Calculated properties

r2SCAN with semicore states gives an O atom (bonded to 3 Ga at 1.83 to 2.04 Å) in amorphous InGaZnO_x (In/Ga/Zn molar ratio 1/4/1) (quenched sample no. 5, free of defects) (remark: such values missed their lab check; a learned potential made the glass) a quadrupole coupling C_Q of ¹⁷O of 4.26 MHz. r2SCAN+rVV10//rev-vdW-DF2 predicts that the reaction Ru(Me-amd)2(CO)2* → Ru(Me-amd)(CO)2* + Me-amd* on Ru(0001) precovered with 5.0 CH3 per nm² (1.59 nm² cell, Me-amd: N,N'-dimethylacetamidinate) (remark: the same calculation in rev-vdW-DF2 missed its lab check on clean surfaces' barriers; DFT didn't follow the whole path) has an activation barrier from the adsorbed reactant of 0.56 eV. HSE06 gives an Y dopant on a Hf site in HfO₂ (Pca2₁, No. 29) (charge 0, spin 1/2, about C1 symmetry, nucleus: O with 3 Hf at 2.05 to 2.15 Å, 2.71 Å from the atom with the most spin) (remark: a lower, rearranged state exists; the defect's images may have set the spin's place; the electron may be partly the host's own) a net p spin on the atom (in its PAW sphere) of 0.033 electrons. HSE06 gives a Hf dopant on an Al site complexed with a N dopant on an O site in alpha-Al₂O₃ (charge +1, spin 1/2, about C1 symmetry, nucleus: O with 4 Al at 1.87 to 2.01 Å, 2.73 Å from the atom with the most spin) an isotropic ¹⁷O hyperfine coupling a of -4.22 MHz, an axial ¹⁷O hyperfine coupling b (A∥ = a + 2b) of -3.40 MHz, a quadrupole coupling eQVzz/h of ¹⁷O of 2.30 MHz, a field-gradient asymmetry η of 0.44, a net spin on the atom (in its Voronoi cell) of 0.018 electrons and a net s spin on the atom (in its PAW sphere) of 0.001 electrons. r²SCAN predicts that an O atom (bonded to 2 Ga and 2 Zn; 3.44 Å from the defect) at an O vacancy (charge +2; the missing O was bonded to 1 Ga and 3 Zn; nearest metals Ga at 2.1 Å, Zn at 2.7 Å, Zn at 2.8 Å, Zn at 2.9 Å and Ga at 3.2 Å) in gallium zinc oxide (amorphous, 1 Ga per 1 Zn) (remark: not checked against measurements; a learned potential made the glass; includes a lasting rearrangement of the glass; without the cell's charged background, about 0.2 eV higher per unit of positive charge; with the core hole its sign may differ) has an initial-state O 1s binding-energy shift (relative to its element's mean in the defect-free film) of 0.59 eV and an initial-state O 1s binding-energy shift (relative to the same atom without the defect) of 0.13 eV. r2SCAN+rVV10 gives the ligand transfer Cl* + Hacac → acac* + HCl, which hands acac to a top Pd atom (originally bonded to 4 Cl) on α-PdCl2(110) (1.55 nm² cell) (remark: the product has a lower form) a zero-point correction to the reaction energy (from the separated reactants to the separated products) of -0.17 eV. LDA gives rock-salt MgO with 1 Zr for Mg and 2 Li for Mg in 16 formula units (lowest arrangement found, stress-free, space group Cm, pseudocubic axes a ≤ b ≤ c) (remark: the same calculation in r2SCAN+rVV10 missed its lab check) a soft-mode frequency along a of 398 cm-1, a soft-mode frequency along b of 321 cm-1, a soft-mode frequency along c of 325 cm-1, a soft-mode share of the ionic permittivity along a of 0.10, a soft-mode share of the ionic permittivity along b of 0.14 and a soft-mode share of the ionic permittivity along c of 0.17. HSE06 predicts that H interstitial (H_i) near the interface, nitrided SiO₂ on 4H-SiC polar faces (4.7 Å into the 4H-SiC from interface 2, the C face, (000-1), of 4H-SiC against nitrided SiO2, bonded to 1 C at charge +1, bonded to 4 Si at charge -1) (remark: one site in one model; a metastable level; its depth differs with its charge; this method missed its lab check) has a transition level above valence band of 4H-SiC (0/-1) of 1.29 eV, a transition level below conduction band of 4H-SiC (0/-1) of 1.85 eV, a transition level above valence band of amorphous SiO2 (0/-1) of 3.61 eV and a transition level below conduction band of amorphous SiO2 (0/-1) of 3.86 eV. r2SCAN + Kubo-Greenwood on PBEsol geometries gives amorphous Ti₄₅Al₃₀N₂₅ (a-Ti₄₅Al₃₀N₂₅) (prepared by melt quenching, static atoms) (remark: this method missed its lab check on glasses; a learned potential made the glass) a residual resistivity of 219 μΩ cm. HSE06 predicts that a Co dopant on a Hf site in HfZrO₄ (Pc, No. 7) (polar orthorhombic phase, Hf and Zr in alternate (001) planes, charge 0, spin 5/2, about C1 symmetry, nucleus: Hf with 7 O at 2.01 to 2.35 Å, 3.97 Å from the atom with the most spin) (remark: a lower, rearranged state exists) has a net spin on the atom (in its Voronoi cell) of -0.009 electrons and a net d spin on the atom (in its PAW sphere) of -0.008 electrons. r²SCAN predicts that a Si dangling bond (backed by three O) near the interface of SiO2 on Si(110) (4.3 Å into the amorphous SiO2 from interface 2, total charge 0, reaction: Si-H + H2O → Si-OH + H2) (remark: one path at one site in one model; may include a change elsewhere in the stack; the reactants have a lower arrangement; not checked against measurements) has an energy of the initial state relative to the neutral passivated site alone and H2O in the gas of 0.34 eV. harmonic transition-state theory on RPBE//rev-vdW-DF2 predicts that the reaction Mo(PhEt)2* → Mo(PhEt)* + PhEt* on Mo(110) precovered with 9.1 O per nm² (1.75 nm² cell, PhEt: ethylbenzene) (remark: includes a transfer of charge that depends on the cell, and is probably overstated; the path may rise further; only an estimate, as no saddle converged; may be too fast, as any rise to the separated fragments isn't counted) has a log10 of the forward rate constant in s⁻¹ (200 °C) of -7.7, a log10 of the forward rate constant in s⁻¹ (300 °C) of -4.2 and a log10 of the forward rate constant in s⁻¹ (400 °C) of -1.6. ωB97M-V/SMD//B3LYP-D4 gives the aqueous cleavage of the Si-Si bond of Si(OH)2-Si on an edge of a ten-atom cage cut from silicon and capped with H, as on a (100) face (a cluster model of silicon) by acid hydrolysis with H3O⁺ (with 3 extra water molecules treated explicitly, 1 mol L⁻¹ etchant, direct pathway involving no adduct) (remark: this method missed its lab check; probably too high, as the hydronium must stay beside the bond) a Gibbs energy barrier at 25 °C (largest rise from the reactants or any minimum reached first) of 120.3 kJ/mol, a log10 of the Eyring rate per bond in s⁻¹ (25 °C, 1 mol/L of etchant) of -8.3 and a log10 of the second-order Eyring rate constant per bond in L mol⁻¹ s⁻¹ (25 °C, dilute limit) of -8.3. rev-vdW-DF2 with spin-orbit coupling predicts that an In₂SeTe bilayer of GaSe-type layers in AbbA BaaB stacking, the lower layer Te-In-In-Se and the upper Se-In-In-Te from the bottom (stacking order: bottom → top, anions: uppercase) (remark: not checked against measurements) has a valence band maximum relative to the vacuum above (at Γ) of -5.187 eV, a share of the valence band maximum on layer 1 from the bottom of 50 %, a share of the valence band maximum on layer 2 from the bottom of 50 %, a conduction band minimum relative to the vacuum above (at Γ) of -4.547 eV, a share of the conduction band minimum on layer 1 from the bottom of 50 % and a share of the conduction band minimum on layer 2 from the bottom of 50 %. r²SCAN gives C-substituted GaAlAs₂ (P-4m2, 12.5% of the Al sublattice, dopant concentration 1.4×10²¹ cm⁻³) (ordered-alloy model without spin-orbit coupling, periodic arrangement of neutral dopant atoms, undoped bulk r2SCAN cell dimensions) (remark: not checked against measurements) a magnetic moment per dopant of 0.32 μB, a magnetic moment on C of 0.05 μB and a magnetic moment on C's neighbors of 0.06 μB. detailed balance with unit sticking on r2SCAN+rVV10//rev-vdW-DF2 gives HI* on Al/Cu-terminated θ-CuAl₂(101) (remark: the same calculation in rev-vdW-DF2 missed its lab check on binding energies; some starts fell apart, so it may be short-lived) a log10 of the desorption rate constant in s⁻¹ (200 °C) of 11.8, a log10 of the desorption rate constant in s⁻¹ (300 °C) of 12.1 and a log10 of the desorption rate constant in s⁻¹ (400 °C) of 12.4. RPBE//rev-vdW-DF2 predicts that the SiH₂I₂* → SiHI₂* + H* step on Co/Si-terminated CoSi(100) carrying 1.3 preadsorbed N,N'-diisopropylacetamidinate (iPr-amd) ligands per nm² (1.56 nm² cell, iPr-amd: N,N'-diisopropylacetamidinate) (remark: the clean surface's cell may differ in width; the clean surface's value is doubtful) has an energy of the transition state less that on the clean surface, both relative to the gas of 0.64 eV. LAK on r2SCAN geometries gives a Ga atom (with a share of the trapped electrons; neighbours O at 1.92, 2.01 and 2.02 Å; nearest metal Zn at 2.70 Å; 1.53 Å from the defect) at an O vacancy holding one H (charge -1; as H on metal; the missing O was bonded to 1 Ga and 2 Zn; nearest metals Ga at 1.5 Å, Zn at 1.5 Å, Zn at 1.9 Å, Zn at 3.1 Å and Zn at 3.2 Å) in gallium zinc oxide (amorphous, 1 Ga per 5 Zn) (remark: such values missed their lab check; a learned potential made the glass; it may ionize in a larger cell; metals trap two of the electrons, and in HSE06 such forms are almost never as stable as charge +1) a quadrupole coupling C_Q of ⁷¹Ga of -28.3 MHz and a field-gradient asymmetry η of 0.23. B2GP-PLYP-D3(BJ)//ωB97X-D3(BJ) predicts that the gas-phase ion-pair formation e⁻ + W(CO)5(thf) → W(CO)4(thf)⁻ + CO⁺ + e⁻ (thf: tetrahydrofuran) (remark: not checked against measurements) has a thermochemical threshold energy at 0 K of 14.70 eV. r2SCAN-D4 on a saddle from the learned potential OrbMol-v2 gives Rh(NH₂)₃F₃ + NH₃ → Rh(NH₂)₄F₂ + HF (gas-phase protonolysis) (remark: not checked against measurements; DFT didn't confirm this saddle; spin-contaminated) a transition-state electronic energy relative to the separated reactants (doublet path) of 67.4 kJ/mol. ωB97M-V//ωB97X-D3(BJ) gives the bimolecular gas-phase exchange TiF₄ + TiCl₄ → TiClF₃ + TiCl₃F (remark: not checked against measurements; DFT didn't confirm the whole path) a transition-state enthalpy at 298 K (relative to the separated reactants, singlet path, step 1 of 2) of -10.5 kJ/mol. PBEsol on r2SCAN geometries predicts that Ni migration by the vacancy mechanism in RuTi (Pm-3m) (on Ti's site, paired with a vacancy of Ti) (remark: the same calculation in r2SCAN missed its lab check; an upper bound) has an activation energy of diffusion at a fixed vacancy concentration of 2.91 eV. HSE06 gives a F dopant on an O site complexed with the O vacancy in zircon-type ZrSiO₄ (charge 0, spin 1/2, about Cs symmetry, nucleus: F with 2 Zr at 2.09 to 2.28 Å and 1 Si at 2.33 Å, part of the defect, 2.33 Å from the atom with the most spin) (remark: this charge is never the stable one; in a test radical the isotropic part was over 25% off the all-electron value) an isotropic ¹⁹F hyperfine coupling a of 393 MHz and an axial ¹⁹F hyperfine coupling b (A∥ = a + 2b) of 46.3 MHz. r2SCAN+rVV10 predicts that an N atom (in C2H6N; bonded to 2 C, and to Ge of the surface) of the adsorbed product of the step ZrCp(NMe2)3 → Zr(C5H5)(NMe2)2* + NMe2* on unpassivated germanium (100) in the p(2×2) tilted-dimer structure (at a coverage of 0.78/nm²) (remark: the product may have lower forms) has a bond length N-C of 1.45 Å, a bond length N-Ge (to the surface) of 1.88 Å and a height above the adsorbate-free surface's top heavy atom of 1.3 Å. r²SCAN predicts that dissolved Fe in Ta (P42/mnm) (remark: this method missed its lab check) has an equilibrium activation energy of diffusion as an interstitial, from its most stable site of 3.02 eV. LAK on r2SCAN geometries predicts that an H atom (of a hydroxyl; nearest O at 0.968 and 2.18 Å; its O has Zn at 1.98 Å (which has 4 O), Ga at 2.03 Å (5 O)) at interstitial H (charge +1; as a hydroxyl; nearest metals Zn at 2.3 Å, Ga at 2.4 Å, Zn at 2.8 Å, Ga at 3.0 Å and Ga at 3.1 Å) in gallium zinc oxide (amorphous, 2 Ga per 1 Zn) (remark: such values missed their lab check, which had only other elements; a learned potential made the glass) has a quadrupole coupling C_Q of ²H of 0.293 MHz and a field-gradient asymmetry η of 0.04. r2SCAN+rVV10 predicts that wz-ZnO:Li,In with 16.7% Li and 16.7% In as percentages of all cation sites (σ = 0, Zn₃₂Li₈In₈O₄₈ SQS (one configuration), lowest path found for P reversal of 48 f.u., no constraint on the path) has a volume per cation site (at the transition state) of 24.11 Å³, a c/a ratio (at the transition state) of 1.507 and a calculated band gap (at the transition state) of 0.9 eV. HSE06 gives Ge replacing Ga, plus added H, near the interface of an amorphous HfO₂ layer on amorphous InGaZnO₄ (d_int = 2.9 Å (in a-InGaZnO₄, from interface #1)) (remark: one site in one model; a metastable level; the glass itself may hold the carrier; includes a wider rearrangement of the stack; this method missed its lab check) a transition level above valence band of amorphous InGaZnO4 (+1/0) of 2.46 eV. rev-vdW-DF2 gives Al(acac)I adsorbed on Al-terminated Ni2Al3(10-11) (acac: acetylacetonate) a shortest bond from adsorbate C to surface Al of 2.08 Å, a shortest bond from adsorbate O to surface Al of 1.84 Å, a longest Al-C bond length within the adsorbate of 2.46 Å, a longest C-C bond length within the adsorbate of 1.52 Å, a Al-O bond length within the adsorbate of 1.82 Å and a longest C-O bond length within the adsorbate of 1.59 Å. r2SCAN ΔSCF on r2SCAN+rVV10 geometries predicts that a C atom (in C5H2F5O2; bonded to H and 2 C, and to N of the surface) of reacted hexafluoroacetylacetone (enol) (split into C5H2F5O2 (on Al and N) and F (on Al)) on pristine AlN (101̄0) facet (at a coverage of 1.08/nm²) (remark: not checked against measurements; other products may be lower) has a core-level C 1s binding-energy shift (relative to C bonded to H and 2 C in gaseous Hhfac) of -0.17 eV, an initial-state part of the C 1s shift (relative to C bonded to H and 2 C in gaseous Hhfac) of 1.31 eV and a final-state (screening) part of the C 1s shift (relative to C bonded to H and 2 C in gaseous Hhfac) of -1.48 eV. r2SCAN+rVV10 predicts that a gain peak (mostly the umbrella of CH3 bonded to Si) in the infrared difference spectrum (after less before, reacting groups only, field normal to the surface, 20 cm-1 line width) of the step O-H* + SiMe3(NMe2) → O-SiMe3* + HNMe2 on Si₀.₅Ge₀.₅(100) with every dimer's Si capped by OH and its Ge by H, the OH groups on alternate sides of the row (cell covering 1.2 square nanometres) (remark: one random arrangement of the alloy; the product may have lower forms) has a harmonic wavenumber of 1273 cm-1. r2SCAN ΔSCF gives an O atom (bonded to 1 Si at 1.65 Å, 1 Zr at 2.11 Å and 1 Hf at 2.12 Å; bonded to the added Si; 3.8 Å into the orthorhombic Hf0.5Zr0.5O2 from the electrode's outer plane that the polarization points away from) at Si on Zr's site (3.2 Å into the orthorhombic Hf0.5Zr0.5O2 from the electrode's outer plane that the polarization points away from) in a stack of orthorhombic Hf₀.₅Zr₀.₅O₂ slab between the (111) surfaces of two TiN electrodes, with a further 5.6 O atoms per square nanometre (remark: atoms' shifts narrowly missed their lab check; one small model of the interface; the oxide has a head-to-head domain wall) a core-level O 1s binding-energy shift (relative to the same atom without the defect) of 1.13 eV.